{"compound": "Ge2PbTi", "space_group": "No. 25", "system": "cell parameters taken from PbSiGe2", "method": "PBEsol", "computed energy band gap [eV]": 0.00}
{"compound": "HfO4Zr", "space_group": "No. 115", "system": "pressure: 16 GPa", "method": "HSE06@PBE", "computed energy band gap [eV]": 6.17}
{"compound": "AsCa2K2P", "space_group": "No. 99", "method": "GW (G0W0 from PBE)", "computed energy band gap [eV]": 2.07}
{"compound": "In3Sn", "space_group": "Cm", "method": "PBEsol", "computed energy band gap [eV]": 0.00, "expt.": "In3Sn (I4/mmm): band gap = 0 eV (a metal, no gap)"}
{"compound": "AlInO3", "space_group": "No. 161", "system": "(0001)-plane biaxial strain: +0.5%", "method": "PBE0@PBE", "computed energy band gap [eV]": 4.48}
{"compound": "Hf2ZrGeO8", "space_group": "Pmm2", "method": "GW (G0W0 from PBE)", "computed energy band gap [eV]": 2.08}
{"compound": "GeSiO4", "space_group": "Cmmm", "system": "on the lattice of SnSiO4", "method": "AM05", "computed energy band gap [eV]": 0.75}
{"compound": "Al2GaInP4", "space_group": "No. 6", "method": "r²SCAN", "computed energy band gap [eV]": 1.84}
{"compound": "P2Zn3", "space_group": "No. 224", "method": "PBE+D3", "computed energy band gap [eV]": 0.00, "expt.": "P2Zn3 (P42/nmc): band gap = 1.5 eV (300 K, direct)"}
{"compound": "CoPdNiSi6", "space_group": "Imm2", "system": "-0.8% uniaxial strain along [010]", "method": "r²SCAN", "computed energy band gap [eV]": 0.00}
{"compound": "tetragonal CuI", "system": "+2% uniaxial strain parallel to [110]", "method": "LDA", "computed energy band gap [eV]": 1.72, "expt.": "unstrained CuI (F-43m): band gap = 3.0 eV (approximate)"}
{"compound": "IOY", "space_group": "No. 129", "system": "cell parameters taken from LaOI", "method": "r²SCAN", "computed energy band gap [eV]": 3.73}